Computed values

formula & case & functional & remark & maximum cross-section σ_max of the 1st of 3 O K-edge absorption peaks [Mb] & X-ray absorption cross-section σ at the 2nd of 3 O K-edge peaks [Mb] & O K-edge XANES peak cross-section (peak 3 of 3) [Mb] \\
\hline
amorphous InGaZnO4 & O atom (neighbours Ga at 1.86 Å (which has 4 O), Zn at 1.97 Å (3 O), In at 2.06 Å (5 O); 2.23 Å from the defect) at an O vacancy (charge 0; the missing O was bonded to 2 Ga and 1 Zn; nearest metals In at 2.1 Å, Zn at 2.1 Å, Ga at 2.2 Å, Ga at 2.9 Å and In at 3.2 Å), 1 eV broadening, energy scale calibrated to ZnO's measured peak & LAK with a full core hole on r2SCAN geometries & not checked against measurements; a learned potential made the glass & 0.89 & 1.03 & 0.34 \\
amorphous indium gallium zinc oxide with an atomic ratio of In:Ga:Zn = 2:1:1 & O atom (of a hydroxyl; neighbours In at 2.17 Å (which has 5 O), In at 2.29 Å (6 O), In at 2.37 Å (6 O); H at 0.986 Å; 0.99 Å from the defect) at interstitial H (charge +1; as a hydroxyl; nearest metals In at 2.5 Å, Ga at 2.7 Å, In at 2.7 Å, In at 2.8 Å and In at 3.1 Å), broadening width 1 eV, energies corrected to reproduce the experimental peak in ZnO & LAK with a full core hole on r2SCAN geometries & not checked against measurements; a learned potential made the glass & 1.20 & 0.82 & 0.34 \\